First-principles data

## the aqueous cleavage of the Si-Ge bond of Si(OSiH3)(GeH3)2-GeH3 (a cluster model of SiGe under its native oxide) by HF, 3 further explicit waters, etchant at 1 mol/L, associative path
ωB97M-V/SMD//B3LYP-D4 results
remark: this method missed its lab check; the change with temperature is unreliable; ωB97M-V's barriers for Ge and SiGe are far above those from measured etch rates
activation free energy at 80 °C (largest rise from the reactants or any earlier minimum): 85.2 kJ/mol
common logarithm of the transition-state theory (TST) rate per bond per second in 1 molar etchant at 80 °C: 0.3

## the aqueous cleavage of the Si-Si bond of Si(OH)3-SiH3 (a cluster model of silicon) by F⁻ with NH4⁺, 3 further explicit waters, etchant at 1 mol/L, its parts already together, associative path
ωB97M-V/SMD//B3LYP-D4 results
remark: this method missed its lab check; the change with temperature is unreliable
activation free energy at 80 °C (largest rise from the reactants or any earlier minimum): 61.9 kJ/mol
log₁₀(k_TST/s⁻¹) per bond (80 °C, [preassociated etchant] = 1 M): 3.7